First-principles data

PET-OMAD-S (machine-learned potential) run on AgHg2GaSe2S2 (Fmm2) finished: formation energy per atom = -0.32 eV per atom
SevenNet-0 (machine-learned potential) run on V2Ag3Au5 (Amm2) (remark: doubtful: it relaxed to a cell whose proportions differ from the given one's by over 8%) finished: formation energy per atom = 0.05 eV per atom
PET-OMat-S (machine-learned potential) run on ScZrCu6 (P4/mmm) finished: formation energy per atom = 0.03 eV per atom
BEEF-vdW run on CuAgHgI4 (I-4) finished: formation energy per atom = -0.42 eV per atom
HSE06 run on scheelite-type lead tungstate (I41/a), C2/c symmetry prior to optimization (remark: doubtful: it includes the strain energy of another functional's geometry) finished: formation energy per atom = -1.88 eV per atom; vs measured: formation enthalpy -1121 kJ/mol, or -1.936 eV/atom (tetragonal)
PET-MAD-S 1.6 (machine-learned potential) run on In4Al2PN5 (P3m1) finished: formation energy per atom = -0.38 eV per atom
HSE06+D3(BJ) run on BiSb3SeTe5 (R3m) (remark: doubtful: it includes the strain energy of another functional's geometry) finished: formation energy per atom = -0.17 eV per atom
TM run on Ga3Al2As4Sb (R3m) finished: formation energy per atom = -0.28 eV per atom